Simulation summary

With r2SCAN shifted to the HSE06 gap, we obtain for Mg₂AsH (space group P2₁/m, no. 11) a n∞ of 2.34, an ion-clamped dielectric constant of 5.49, a refractive index at 589 nm of 2.54, a double refraction at long wavelengths of 0.275, a Δn at 589 nm of 0.372 and a photon energy hν at the 1 per micron onset of direct absorption of 2.80 eV. Calculations on Hf₃TiS₈ (space group R-3m, no. 166) with r2SCAN+rVV10 shifted to the HSE06 gap yield a n∞ of 2.92, an ion-clamped dielectric constant of 8.55, a refractive index at 589 nm of 3.43, a double refraction at long wavelengths of 0.523, a Δn at 589 nm of 0.753 and a photon energy hν at the 1 per micron onset of direct absorption of 1.50 eV. With r2SCAN shifted to the HSE06 gap, we obtain for TbYO₂Te (space group P2₁/m, no. 11) a n∞ of 2.36, an ion-clamped dielectric constant of 5.58, a refractive index at 589 nm of 2.49, a double refraction at long wavelengths of 0.129, a Δn at 589 nm of 0.173 and an Abbe number of 14. Calculations on MgNiP2O7 (space group P-1) with r2SCAN+U shifted to the HSE06 gap yield a n∞ of 1.66, an ion-clamped dielectric constant of 2.76, a refractive index at 589 nm of 1.68, a double refraction at long wavelengths of 0.037, a Δn at 589 nm of 0.040 and an Abbe number of 67. Calculations on Mn₄(C₂O₄)(PO₄)₂·2H₂O (space group P2₁/c, no. 14) with r2SCAN+U+rVV10 shifted to the HSE06 gap yield a n∞ of 1.62, an ion-clamped dielectric constant of 2.64, a refractive index at 589 nm of 1.64, a double refraction at long wavelengths of 0.100, a Δn at 589 nm of 0.110 and an Abbe number of 51. With r2SCAN+U shifted to the HSE06 gap, we obtain for Fe₅O₃F₇ (space group C2, no. 5) a n∞ of 1.91, an ion-clamped dielectric constant of 3.63, a refractive index at 589 nm of 2.03, a double refraction at long wavelengths of 0.239, a Δn at 589 nm of 0.344 and a photon energy hν at the 1 per micron onset of direct absorption of 1.84 eV. With r2SCAN+rVV10 shifted to the HSE06 gap, we obtain for Cs₂RbKI₄ (space group P2/m, no. 10) a n∞ of 1.71, an ion-clamped dielectric constant of 2.91, a refractive index at 589 nm of 1.74, a double refraction at long wavelengths of 0.004, a Δn at 589 nm of 0.004 and an Abbe number of 27. Calculations on Ba₃AsN (space group P6₃/mmc, no. 194) with r2SCAN+rVV10 shifted to the HSE06 gap yield a n∞ of 2.91, an ion-clamped dielectric constant of 8.44, a refractive index at 589 nm of 3.56, a double refraction at long wavelengths of 0.117, a Δn at 589 nm of 0.055 and a photon energy hν at the 1 per micron onset of direct absorption of 1.70 eV. Calculations on NbOCl3 (space group P42/mnm) with r2SCAN+rVV10 shifted to the HSE06 gap yield a n∞ of 2.14, an ion-clamped dielectric constant of 4.59, a refractive index at 589 nm of 2.26, a double refraction at long wavelengths of 0.029, a Δn at 589 nm of 0.042 and an Abbe number of 13. Calculations on CsFeCr₂O₈ (space group C2/m, no. 12) with r2SCAN+U shifted to the HSE06 gap yield a n∞ of 2.04, an ion-clamped dielectric constant of 4.16, a refractive index at 589 nm of 2.16, a double refraction at long wavelengths of 0.047, a Δn at 589 nm of 0.072 and an Abbe number of 11. Calculations on BaBe₂H₆ (space group C2/c, no. 15) with r2SCAN shifted to the HSE06 gap yield a n∞ of 1.89, an ion-clamped dielectric constant of 3.57, a refractive index at 589 nm of 1.94, a double refraction at long wavelengths of 0.061, a Δn at 589 nm of 0.070 and an Abbe number of 26. With r2SCAN+rVV10 shifted to the HSE06 gap, we obtain for RbKCuAs (space group P2₁/m, no. 11) a n∞ of 2.45, an ion-clamped dielectric constant of 6.01, a refractive index at 589 nm of 2.90, a double refraction at long wavelengths of 0.360, a Δn at 589 nm of 0.758 and a photon energy hν at the 1 per micron onset of direct absorption of 2.20 eV. Calculations on Na₂ErScTe₄ (space group P2/m, no. 10) with r2SCAN+rVV10 shifted to the HSE06 gap yield a n∞ of 2.70, an ion-clamped dielectric constant of 7.30, a refractive index at 589 nm of 3.18, a double refraction at long wavelengths of 0.229, a Δn at 589 nm of 0.545 and a photon energy hν at the 1 per micron onset of direct absorption of 2.24 eV. With r2SCAN+rVV10 shifted to the HSE06 gap, we obtain for C13H18BrNO2 (space group P21) a n∞ of 1.68, an ion-clamped dielectric constant of 2.83, a refractive index at 589 nm of 1.71, a double refraction at long wavelengths of 0.104, a Δn at 589 nm of 0.119 and an Abbe number of 34. Calculations on K₄(H₆TeO₆)(P₄O₁₂)·2H₂O (space group C2/c, no. 15) with r2SCAN shifted to the HSE06 gap yield a n∞ of 1.54, an ion-clamped dielectric constant of 2.37, a refractive index at 589 nm of 1.55, a double refraction at long wavelengths of 0.017, a Δn at 589 nm of 0.017 and an Abbe number of 75. Calculations on K₃TlIn₂Br₆ (space group C2/m, no. 12) with r2SCAN+rVV10 shifted to the HSE06 gap yield a n∞ of 1.93, an ion-clamped dielectric constant of 3.71, a refractive index at 589 nm of 2.00, a double refraction at long wavelengths of 0.012, a Δn at 589 nm of 0.015 and an Abbe number of 16. Calculations on PbNiSi₂O₆ (space group C2/c, no. 15) with r2SCAN+U shifted to the HSE06 gap yield a n∞ of 1.88, an ion-clamped dielectric constant of 3.55, a refractive index at 589 nm of 1.92, a double refraction at long wavelengths of 0.058, a Δn at 589 nm of 0.063 and an Abbe number of 42. With r2SCAN shifted to the HSE06 gap, we obtain for beta-Ag₈SnSe₆ a n∞ of 3.01, an ion-clamped dielectric constant of 9.07, a refractive index at 589 nm of 3.24, a double refraction at long wavelengths of 0.025, a Δn at 589 nm of 0.124 and a photon energy hν at the 1 per micron onset of direct absorption of 0.96 eV. With r2SCAN+rVV10 shifted to the HSE06 gap, we obtain for C₁₄H₁₂F₂N₄S₂ (space group P-1, no. 2) a n∞ of 1.85, an ion-clamped dielectric constant of 3.42, a refractive index at 589 nm of 1.92, a double refraction at long wavelengths of 0.329, a Δn at 589 nm of 0.376 and an Abbe number of 16. With r2SCAN shifted to the HSE06 gap, we obtain for Ac₆MoO₁₂ (space group R-3, no. 148) a n∞ of 2.07, an ion-clamped dielectric constant of 4.29, a refractive index at 589 nm of 2.14, a double refraction at long wavelengths of 0.046, a Δn at 589 nm of 0.054 and an Abbe number of 20. With r2SCAN shifted to the HSE06 gap, we obtain for PrBi₂O₄I (space group P4/mmm, no. 123) a n∞ of 2.43, an ion-clamped dielectric constant of 5.90, a refractive index at 589 nm of 2.60, a double refraction at long wavelengths of 0.145, a Δn at 589 nm of 0.202 and a photon energy hν at the 1 per micron onset of direct absorption of 2.49 eV. Calculations on C₁₆H₃₀N₂NiO₁₀ (space group P-1, no. 2) with r2SCAN+rVV10 shifted to the HSE06 gap yield a n∞ of 1.63, an ion-clamped dielectric constant of 2.65, a refractive index at 589 nm of 1.65, a double refraction at long wavelengths of 0.128, a Δn at 589 nm of 0.141 and an Abbe number of 42. With r2SCAN+rVV10 shifted to the HSE06 gap, we obtain for Rb₂UO₂Se₂ (space group C2/m, no. 12) a n∞ of 2.15, an ion-clamped dielectric constant of 4.62, a refractive index at 589 nm of 2.44, a double refraction at long wavelengths of 0.423, a Δn at 589 nm of 0.839 and a photon energy hν at the 1 per micron onset of direct absorption of 2.38 eV. With r2SCAN shifted to the HSE06 gap, we obtain for LaZnB₅O₁₀ (space group P2₁/c, no. 14) a n∞ of 1.74, an ion-clamped dielectric constant of 3.02, a refractive index at 589 nm of 1.75, a double refraction at long wavelengths of 0.034, a Δn at 589 nm of 0.036 and an Abbe number of 77.